DFT results

compound	space group	case	functional	result
ScPdCuSn	F4̄3m, No. 216	(110) facet, 9.1 Å thick	PBEsol	density of states within about 0.2 eV of the Fermi level 0.503 states/eV per atom
Cs₂IrClBr₅	I4mm, No. 107	(100) facet, 7.4 Å thick	r²SCAN+D3(BJ)-ATM	largest spin moment on one atom 0.597 μB